## Ba3Bi2RuO9 in P-3c1
r2SCAN results
mean atoms-in-molecules (AIM) basin volume for Ba: 23.3 Å^3
mean atoms-in-molecules (AIM) basin volume for Bi: 15.2 Å^3
mean atoms-in-molecules (AIM) basin volume for Ru: 10.0 Å^3
mean atoms-in-molecules (AIM) basin volume for O: 13.9 Å^3

## Mg2ScZr in #123
r2SCAN results
mean atoms-in-molecules (AIM) basin volume for Sc: 17.5 Å^3
mean atoms-in-molecules (AIM) basin volume for Mg: 11.3 Å^3
mean atoms-in-molecules (AIM) basin volume for Zr: 44.4 Å^3